compound & symmetry & system & functional & result \\
\hline
CoGa$_{2}$F$_{9}$ & C2/m, #12 & - & r2SCAN+U & calculated direct band gap 2.49 eV \\
CaBi$_{6}$V$_{4}$O$_{20}$ & P-1, #2 & - & DFT (r2SCAN) & elastic tensor component C$_{45}$ 10.3 GPa; elastic tensor component C$_{46}$ 3.0 GPa; elastic tensor component C$_{56}$ 7.4 GPa \\
RbOsH2Cl8 & P-1 & - & r2SCAN+rVV10 & V$_{zz}$ at the Rb nucleus 1.27 ×10²¹ V/m²; Rb-site field-gradient asymmetry parameter 0.84; magnitude of the Rb quadrupole coupling constant 4.11 MHz; highest ν$_{NQR}$(Rb) 2.28 MHz; V$_{zz}$ at the H nucleus 2.16 ×10²¹ V/m²; H-site field-gradient asymmetry parameter 0.01 \\
Sc$_{5}$Zn$_{2}$Bi & I4/mcm, #140 & - & DFT (r2SCAN) & bulk resistivity times mean free path along the axis where the product is largest 40.2 ×10⁻¹⁶ Ω m² \\
Ti$_{2}$S & Pnma, #62 & - & DFT (r2SCAN) & elastic tensor component C$_{44}$ 102 GPa; elastic tensor component C$_{55}$ 45.8 GPa; elastic tensor component C$_{66}$ 113 GPa \\
CaPt$_{4}$Ge$_{12}$ & Im-3, #204 & - & DFT (r2SCAN) & DOS at E$_{F}$ 0.47 per eV per atom \\
KAg$_{2}$AsSe$_{3}$S & Cm, #8 & - & hybrid DFT (HSE06) & calculated electronic band gap 1.3 eV \\
Cu$_{10}$Fe$_{2}$Sb$_{4}$S$_{13}$ & I-42m, #121 & 121Sb Mössbauer spectroscopy & DFT (r2SCAN) & antimony isomer shift referenced to InSb -3.42 mm/s; Sb quadrupole coupling constant 10.45 mm/s; V$_{zz}$ at the Sb nucleus -23.8 ×10²¹ V/m²; Sb-site field-gradient asymmetry parameter 0.35 \\
Y$_{2}$CuAl$_{3}$ & P3m1, #156 & - & DFT (r2SCAN) & C$_{abs}$/V of a small sphere in water (400–700 nm) 16 μm²/μm³; C$_{abs}$/V of a small sphere in water (700–1350 nm) 5.2 μm²/μm³ \\
Pd$_{12}$InSn$_{3}$ & P4/mmm, #123 & - & DFT (r2SCAN) & bare Drude plasma energy 3.26 eV; lowest principal unscreened plasma frequency 2.87 eV; localized surface plasmon resonance quality factor −ε$_{1}$/ε$_{2}$ at 633 nm 0.34; opaque-surface solar absorptance α$_{sol}$ 36 %; VLT (10 nm film) 16 %; spectral width of the hyperbolic regime 0.00 eV \\
Li$_{3}$BaMnN$_{3}$ & R-3, #148 & - & DFT (r2SCAN) & electron DOS effective mass 11 m0; effective density of states in the conduction band at 300 K 8.7e+20 cm^-3; splitting between the lowest CB and the next like-spin CB 0.01 eV; effective mass of a hole (m*$_{h}$) 6.8 m0; valence band DOS mass 10 m0; N$_{v}$ at 300 K 8.2e+20 cm^-3 \\
TbFe2B2 & I4/mmm & - & DFT (r2SCAN) & real part of the dielectric function at 633 nm -0.05; imaginary part of the dielectric constant at a wavelength of 633 nm 15 \\
GaOsO4 & I41md & - & DFT (r2SCAN) & calculated E$_{g}$^SOC 0.08 eV \\
ordered SrSn$_{0.25}$Si$_{0.75}$ & Pmm2, #25 & - & DFT (r2SCAN) & DOS at E$_{F}$ 0.32 per eV per atom \\
ScHfIn$_{2}$ & Cmmm, #65 & - & DFT (r2SCAN) & net spin moment 0.0 μ_B/atom \\
AcIrH$_{4}$ & C2/c, #15 & - & DFT (r2SCAN) & mean net atomic charge of Ac from Bader analysis 2.06 e; mean net atomic charge of Ir from Bader analysis -0.45 e; mean net atomic charge of H from Bader analysis -0.40 e \\
Nb(AsF$_{6}$)F$_{4}$ & P-1, #2 & - & r2SCAN + SOC & spin-orbit-induced spin splitting in the valence band 0.00 meV; valence-band linear Rashba/Dresselhaus spin-splitting coefficient 0.00 eV Å; conduction-band spin splitting Δ$_{c}$ 0.00 meV; linear spin-splitting coefficient of the conduction band 0.00 eV Å \\
YMgIn$_{2}$ & P4/mmm, #123 & - & DFT (r2SCAN) & distance between the nearest magnesium and indium atoms 3.22 Å; distance between the nearest yttrium and indium atoms 3.22 Å \\
BaFe$_{2}$Nb$_{4}$O$_{14}$ & P-1, #2 & - & hybrid DFT (HSE06) & calculated direct band gap 4.02 eV \\
Cm5Ru2O12 & C2/m & - & DFT (r2SCAN) & ΔE$_{hull}$ 0.0 meV/atom; cohesion energy 6.25 eV per atom; volumetric mass density 10.09 g/cm³; total magnetic moment 0.00 μB per formula unit; energy of formation including the spin-orbit interaction -2.784 eV per atom \\
Ba$_{3}$(CO$_{3}$)Cl$_{4}$ & Pnma, #62 & - & r2SCAN shifted to the HSE06 gap & refractive index along the a axis at 589 nm 1.75; refractive index n$_{b}$ at 589 nm 1.76; refractive index along the c axis at 589 nm 1.72 \\
SrNiF$_{5}$ & P2$_{1}$2$_{1}$2$_{1}$, #19 & - & r2SCAN+U & V/N 12 A^3/atom \\
Ba$_{4}$Cd$_{3}$Tl & I4/mmm, #139 & - & DFT (r2SCAN) & reflectance dip wavelength 740 nm; reflectance R(λ$_{dip}$) 55 % \\
Ta$_{2}$NiTeSe$_{4}$ & Cmcm, #63 & - & r2SCAN+rVV10 & magnitude of the Ta quadrupole coupling constant 812 MHz; highest ν$_{NQR}$(Ta) 168 MHz; V$_{zz}$ at the Te nucleus 19.3 ×10²¹ V/m²; Te-site field-gradient asymmetry parameter 0.28 \\